{"formula": "PbBeBr4", "sg": "I41/amd", "xc": "r2SCAN+rVV10", "magnetic moment per atom [μB/atom]": 0.00}
{"formula": "LiCa₂C₆S₂", "sg": "R3m", "xc": "PBEsol", "E_f [eV atom⁻¹]": -0.77}
{"formula": "Pr₄W₈Si₈C₃", "sg": "P4/mmm", "xc": "r2SCAN", "ρ [g/cm^3]": 9.83, "energy above the convex hull of competing phases [meV atom⁻¹]": 13, "N(EF) [per eV per atom]": 0.40}
{"formula": "Ga₄GeAs₃", "sg": "P4̄3m", "xc": "r2SCAN", "Fermi velocity (RMS average) [10⁵ m/s]": 5.82}
{"formula": "CaSn₄Te₅", "sg": "Imm2", "xc": "r2SCAN+rVV10", "G [GPa]": 27, "Young modulus [GPa]": 66}
{"formula": "SnBi₄Sb₄Se", "sg": "I4", "xc": "r2SCAN+rVV10", "volume-normalized absorption cross-section of a small spherical particle in water, averaged over λ = 400–700 nm [μm² per μm³]": 6.6}
{"formula": "ZrSn₂Se₄", "sg": "C2/m", "xc": "r2SCAN+rVV10", "ρ [g/cm^3]": 4.96, "energy above the convex hull of competing phases [meV atom⁻¹]": 40, "cohesive energy (E_coh) [eV atom⁻¹]": 4.30}
{"formula": "MgRh₂Sn₄", "sg": "R3̄m", "xc": "PBEsol", "K0 [GPa]": 82}
{"formula": "MgGa₁₁Nb₃O₂₄", "sg": "Cm", "case": "(201̄) surface", "xc": "r2SCAN", "surface energy [J/m²]": 0.88}
{"formula": "SF4", "sg": "Fdd2", "xc": "the Bethe-Salpeter equation for an X-ray absorption spectrum (on r2SCAN's bands)", "BSE absorption cross-section at the first S K-edge peak [Mb]": 0.72}
{"formula": "Ag₃Cu₈AuO₆", "sg": "P1̄", "xc": "r2SCAN+U", "G [GPa]": 8, "Young modulus [GPa]": 24}
{"formula": "Hf₃TaC₂N₂", "sg": "R3̄m", "case": "(011̄5) surface", "xc": "r2SCAN", "vacuum work function [eV]": 3.03}
{"formula": "GaAsHI", "sg": "P3m1", "xc": "DD-r2SCANH with spin-orbit coupling", "DD-r²SCANH direct–fundamental gap difference Eg,dir − Eg [eV]": 0.00}
{"formula": "ZnGaAsS", "sg": "R3m", "case": "temperature: 300, grain: 20", "xc": "r2SCAN", "c-axis lattice thermal conductivity at room temperature from the Boltzmann transport equation with r2SCAN [W m⁻¹ K⁻¹]": 19.45}
{"formula": "Ag6SnBi", "sg": "Pmm2", "xc": "Meep, on r2SCAN", "wire-grid polarisation extinction ratio for 193 nm light [dB]": 7.4, "optical transmission through the wire-grid polarizer (WGP) at 193 nm [%]": 21}
{"formula": "Nb₂V₄Si₅", "sg": "Ibam", "xc": "r2SCAN", "magnetic moment per atom [μB/atom]": 0.00}
{"formula": "ordered Rb₀.₇₅Li₀.₂₅F", "sg": "R3̄c", "xc": "HSE06", "theoretical smallest direct band-gap energy Eg,dir [eV]": 7.60}
{"formula": "Tc₅Si₃", "sg": "P4/mmm", "xc": "r2SCAN", "ρ [g/cm^3]": 9.01, "energy above the convex hull of competing phases [meV atom⁻¹]": 147, "cohesive energy (E_coh) [eV atom⁻¹]": 5.97, "N(EF) [per eV per atom]": 0.62, "experimental value": "Tc5Si3 (phase not stated): density 8.968 g/cm³ (X-ray)"}
{"formula": "Ca₂InGa₂GeSi₂O₁₂F", "sg": "P2₁/m", "xc": "r2SCAN, averaged at 300 K, over all directions", "average hole effective mass [m0]": 5.48}
{"formula": "Ba₆WO₆F₆", "sg": "R3̄", "xc": "HSE06", "theoretical smallest direct band-gap energy Eg,dir [eV]": 4.77}
{"formula": "Zr₂(BO₄)(AsO₄)", "sg": "I4̄m2", "xc": "r2SCAN", "magnetic moment per atom [μB/atom]": 0.00}
{"formula": "Ag4Zn", "sg": "I4/m", "xc": "r2SCAN", "mean linear thermal expansion coefficient at room temperature within the full quasi-harmonic approximation (r2SCAN) [×10⁻⁶ K⁻¹]": 26.2, "absolute ratio of negative- to positive-Grüneisen mode contributions to thermal expansion at room temperature, calculated with r²SCAN [%]": 0.00, "absolute deviation of the average CLTE at room temperature from 21 × 10⁻⁶/K, calculated with r²SCAN [×10⁻⁶ K⁻¹]": 0.6}
{"formula": "La₂O₂(O₂)", "sg": "Immm", "xc": "r2SCAN+rVV10", "magnetic moment per atom [μB/atom]": 0.00}
{"formula": "NaPrSnSe₃", "sg": "P3m1", "xc": "at 0 K, r2SCAN+rVV10", "largest clamped electro-optic coefficient [pm/V]": 10.52, "maximum n³r (clamped) [pm/V]": 209.5, "maximum clamped electro-optic figure of merit n³r/ε (ε along the field) [pm/V]": 11.05}
{"formula": "Au2InGaTe4", "sg": "I222", "xc": "HSE06", "theoretical Eg [eV]": 1.19}
{"formula": "KAg3Sn4Si6As12", "sg": "R3m", "xc": "r2SCAN+rVV10", "magnetic moment per atom [μB/atom]": 0.00}
{"formula": "Ac2PbSe", "sg": "Cmcm", "xc": "isotropic Eliashberg theory in r2SCAN", "isotropic Eliashberg Tc (r2SCAN) [K]": 1.8}
{"formula": "LaBe2N2", "sg": "I4/mcm", "case": "spin-orbit: if heavy", "xc": "r2SCAN", "electrical resistivity due to phonon scattering at room temperature in the direction of highest conductivity (r²SCAN plus any spin-orbit coupling correction) [uOhm cm]": 38.05, "ρ_max/ρ_min over directions (r2SCAN, SOC-corrected where applicable)": 1.38, "r2SCAN Ziman electron-phonon resistivity at 77 K, SOC-corrected where applicable [uOhm cm]": 6.34, "d ln ρe-ph/dT at room temperature (r2SCAN, SOC-corrected where applicable) [% per K]": 0.391, "electron Drude lifetime τD at room temperature from r2SCAN, with spin–orbit correction if any [fs]": 5.5, "unscreened plasma frequency (r2SCAN, spin-orbit corrected where applicable) [eV]": 4.62}
{"formula": "TlNi₃ScHf₃Te₈", "sg": "Cm", "xc": "r2SCAN", "magnetic moment per atom [μB/atom]": 0.00}
{"formula": "Pt₂ThSe₄", "sg": "I4₁/a", "case": "gap: HSE06, wavelength: 248, period: 100, width: 30, height: 150", "xc": "Meep, on r2SCAN+D4 with the gap of HSE06", "wire-grid polarisation extinction ratio for 248 nm light [dB]": 49.5, "optical transmission through the wire-grid polarizer (WGP) at 248 nm [%]": 40}
{"formula": "ordered GaSb₀.₅P₀.₅", "sg": "I4̄2d", "case": "temperature: 900, bands: hse06, carriers: electrons, doping: 19", "xc": "phonons at Γ and the response to a field (r2SCAN)", "static relative permittivity supplied to AMSET": 14.0, "effective polar-mode energy Epo [meV]": 39}
{"formula": "Ti2SnO6", "sg": "C2/c", "xc": "r2SCAN", "theoretical Eg [eV]": 3.02}